crystal & system & theory & remark & result \\
\hline
gallium zinc oxide (amorphous, 5 Ga per 1 Zn) & interstitial H (charge 0; as H on metal; nearest metals Zn at 1.9 Å, Ga at 1.9 Å, Ga at 2.2 Å, Ga at 2.9 Å and Zn at 2.9 Å) & HSE06 hybrid DFT & not checked against measurements; a learned potential made the glass & ½[ε(q+1/q) − ε(q/q−1)], positive if this form is never stable, counting only the hydride at -1 2.31 eV \\
amorphous phase of In-Ga-Zn-O with 1:3:6 cation stoichiometry & O vacancy with one H 4.0 Å away (charge 0; as H on metal; the missing O was bonded to 1 Ga and 3 Zn; the metals nearest to the vacant site are Zn at 1.6 Å, Zn at 1.7 Å, Zn at 1.8 Å, Zn at 3.5 Å and Zn at 3.5 Å) & HSE06 hybrid DFT & not checked against measurements; a learned potential made the glass & energy above the average of the two neighbouring charge states (positive values indicate a form that is never stable) 0.81 eV \\
amorphous phase of In-Ga-Zn-O with 1:2:1 cation stoichiometry & O vacancy with one H 3.8 Å away (charge 0; as H on metal; the missing O was bonded to 1 In and 2 Ga; the metals nearest to the vacant site are In at 1.5 Å, Ga at 1.8 Å, Zn at 2.3 Å, Ga at 2.8 Å and Zn at 3.7 Å) & HSE06 hybrid DFT & not checked against measurements; a learned potential made the glass & energy above the average of the two neighbouring charge states (positive values indicate a form that is never stable) 1.96 eV \\
amorphous InGaZnO4 (cooled at 3 K/ps) & O vacancy (charge +1; the missing O was bonded to 2 In and 1 Ga; nearest metals Ga at 1.7 Å, In at 1.9 Å, In at 2.4 Å, Zn at 3.2 Å and Zn at 3.3 Å) & HSE06 hybrid DFT & not checked against measurements; a learned potential made the glass & energy above the average of the two neighbouring charge states (positive values indicate a form that is never stable) 0.84 eV \\
amorphous In-Ga oxide (In:Ga = 1:2) & O vacancy holding one H (charge 0; as H on metal; the missing O was bonded to 3 Ga; nearest metals Ga at 1.6 Å, Ga at 1.9 Å, Ga at 2.3 Å, In at 3.3 Å and In at 3.7 Å) & HSE06 hybrid DFT & not checked against measurements; a learned potential made the glass; it may ionize in a larger cell & energy above the average of the two neighbouring charge states (positive values indicate a form that is never stable) 1.54 eV \\
a-Ga2O3 & interstitial H (charge 0; as unbonded H; nearest metals Ga at 2.6 Å, Ga at 2.9 Å, Ga at 2.9 Å, Ga at 2.9 Å and Ga at 3.0 Å) & HSE06 hybrid DFT & not checked against measurements; a learned potential made the glass; the structure isn't a minimum in HSE06 & ½[ε(q+1/q) − ε(q/q−1)], positive if this form is never stable, counting only the hydride at -1 2.05 eV \\
amorphous phase of In-Ga-Zn-O with 1:4:1 cation stoichiometry & O vacancy with one H 2.3 Å away (charge 0; as H on metal; the missing O was bonded to 1 In and 2 Ga; the metals nearest to the vacant site are Ga at 1.7 Å, Ga at 2.0 Å, In at 2.2 Å, Zn at 3.1 Å and Ga at 3.2 Å) & HSE06 hybrid DFT & not checked against measurements; a learned potential made the glass & energy above the average of the two neighbouring charge states (positive values indicate a form that is never stable) 1.26 eV \\
amorphous phase of In-Ga-Zn-O with 2:1:3 cation stoichiometry & interstitial H (charge 0; as H on metal; nearest metals Zn at 1.7 Å, In at 2.0 Å, Zn at 2.8 Å, Zn at 2.9 Å and Zn at 3.0 Å) & HSE06 hybrid DFT & not checked against measurements; a learned potential made the glass; the structure isn't a minimum in HSE06 & ½[ε(q+1/q) − ε(q/q−1)], positive if this form is never stable, counting only the hydride at -1 2.05 eV \\
gallium zinc oxide (amorphous, 1 Ga per 5 Zn) & O vacancy with one H 2.4 Å away (charge 0; as H on metal; the missing O was bonded to 1 Ga and 3 Zn; the metals nearest to the vacant site are Ga at 1.7 Å, Zn at 2.1 Å, Zn at 2.1 Å, Zn at 2.5 Å and Ga at 3.2 Å) & HSE06 hybrid DFT & not checked against measurements; a learned potential made the glass & energy above the average of the two neighbouring charge states (positive values indicate a form that is never stable) 1.44 eV \\